Al1 Bi1 Ta6 (space group P4mm) / DFT-PBEsol / volume 19.2 Å³ per atom
Cu1 Pd3 S1 (space group Cc) / DFT-r2SCAN / volume 14.4 Å³ per atom